DFT results

At the r2SCAN+rVV10 level, BaSeCl (Immm, no. 71) shows an avg. Bader charge (Ba) of 1.53 e, an avg. Bader charge (Se) of -0.72 e and an avg. Bader charge (Cl) of -0.81 e.
According to r²SCAN, Fr3Pt2O4 (Cmcm, no. 63) has an avg. Bader charge (Fr) of 0.84 e, an avg. Bader charge (Pt) of 0.82 e and an avg. Bader charge (O) of -1.04 e.
According to r²SCAN, BaBi2Ta2O9 (I4/mmm) has an avg. Bader charge (Ba) of 1.58 e, an avg. Bader charge (Bi) of 1.99 e, an avg. Bader charge (Ta) of 3.00 e and an avg. Bader charge (O) of -1.29 e.
According to r²SCAN, Hg3(AsO4)2 (P21/c, no. 14) has an avg. Bader charge (Hg) of 1.18 e, an avg. Bader charge (As) of 2.79 e and an avg. Bader charge (O) of -1.14 e.
At the r2SCAN+rVV10 level, Ba4SbPO (I4mm, no. 107) shows an avg. Bader charge (Ba) of 1.33 e, an avg. Bader charge (Sb) of -1.92 e, an avg. Bader charge (P) of -1.94 e and an avg. Bader charge (O) of -1.46 e.
According to r²SCAN, V2RuGa (F-43m, no. 216) has an avg. Bader charge (V) of 0.77 e, an avg. Bader charge (Ru) of -1.35 e and an avg. Bader charge (Ga) of -0.20 e.
At the r2SCAN+rVV10 level, La6As3Se2S (C2/m, no. 12) shows an avg. Bader charge (La) of 1.62 e, an avg. Bader charge (As) of -1.78 e, an avg. Bader charge (Se) of -1.44 e and an avg. Bader charge (S) of -1.51 e.
At the r2SCAN+rVV10 level, MnMoSe4 (P-6m2) shows an avg. Bader charge (Mn) of 1.03 e, an avg. Bader charge (Mo) of 1.08 e and an avg. Bader charge (Se) of -0.53 e.
According to r²SCAN, YGaIrO6 (P-31c) has an avg. Bader charge (Y) of 2.34 e, an avg. Bader charge (Ga) of 2.01 e, an avg. Bader charge (Ir) of 2.31 e and an avg. Bader charge (O) of -1.11 e.
According to r2SCAN+rVV10, CsK2RuCl8 (P2/m, no. 10) has an avg. Bader charge (Cs) of 0.89 e, an avg. Bader charge (K) of 0.86 e, an avg. Bader charge (Ru) of 1.43 e and an avg. Bader charge (Cl) of -0.50 e.
At the r²SCAN level, Ag4TiS5 (I4) shows an avg. Bader charge (Ag) of 0.54 e, an avg. Bader charge (Ti) of 1.83 e and an avg. Bader charge (S) of -0.80 e.
According to r²SCAN, BaCaLaBiO6 (P42/nnm, no. 134) has an avg. Bader charge (Ba) of 1.59 e, an avg. Bader charge (Ca) of 1.57 e, an avg. Bader charge (La) of 2.18 e, an avg. Bader charge (Bi) of 2.58 e and an avg. Bader charge (O) of -1.32 e.
According to r2SCAN+rVV10, Ba2CaPd3Sb4 (P-4m2, no. 115) has an avg. Bader charge (Ba) of 1.29 e, an avg. Bader charge (Ca) of 1.34 e, an avg. Bader charge (Pd) of -0.66 e and an avg. Bader charge (Sb) of -0.48 e.
According to r²SCAN, Mg4Rh3Ag (R-3m, no. 166) has an avg. Bader charge (Mg) of 1.58 e, an avg. Bader charge (Rh) of -1.73 e and an avg. Bader charge (Ag) of -1.12 e.
At the r2SCAN+rVV10 level, Ag6NbCl12 (R-3) shows an avg. Bader charge (Ag) of 0.69 e, an avg. Bader charge (Nb) of 2.39 e and an avg. Bader charge (Cl) of -0.54 e.
At the r2SCAN+rVV10 level, C30H26I2N6Pd (P-1, no. 2) shows an avg. Bader charge (N) of -0.58 e, an avg. Bader charge (H) of 0.07 e, an avg. Bader charge (Pd) of 0.36 e, an avg. Bader charge (C) of 0.07 e and an avg. Bader charge (I) of -0.41 e.
According to r²SCAN, Ta5W4Ir (P4/mmm, no. 123) has an avg. Bader charge (Ta) of 0.87 e, an avg. Bader charge (W) of -0.69 e and an avg. Bader charge (Ir) of -1.57 e.
At the r²SCAN level, Ti6TaSn (Amm2, no. 38) shows an avg. Bader charge (Ti) of 0.62 e, an avg. Bader charge (Ta) of -2.04 e and an avg. Bader charge (Sn) of -1.70 e.
At the r2SCAN+rVV10 level, Ca2SnI6 (P-31m, no. 162) shows an avg. Bader charge (Ca) of 1.52 e, an avg. Bader charge (Sn) of 0.97 e and an avg. Bader charge (I) of -0.67 e.
According to r²SCAN, CaZn9Al2 (I41/amd) has an avg. Bader charge (Ca) of 1.40 e, an avg. Bader charge (Zn) of -0.35 e and an avg. Bader charge (Al) of 0.86 e.
At the r2SCAN+rVV10 level, K6SrBr8 (Fm-3m, no. 225) shows an avg. Bader charge (K) of 0.84 e, an avg. Bader charge (Sr) of 1.57 e and an avg. Bader charge (Br) of -0.83 e.
At the r²SCAN level, Gd2GaSbO7 (Imma, no. 74) shows an avg. Bader charge (Gd) of 2.19 e, an avg. Bader charge (Ga) of 2.01 e, an avg. Bader charge (Sb) of 3.07 e and an avg. Bader charge (O) of -1.35 e.
At the r²SCAN level, NaMnAs (P4/nmm, no. 129) shows an avg. Bader charge (Na) of 0.83 e, an avg. Bader charge (Mn) of 0.74 e and an avg. Bader charge (As) of -1.56 e.
At the r²SCAN level, AgSiF5 (C2/c, no. 15) shows an avg. Bader charge (Ag) of 0.85 e, an avg. Bader charge (Si) of 3.42 e and an avg. Bader charge (F) of -0.85 e.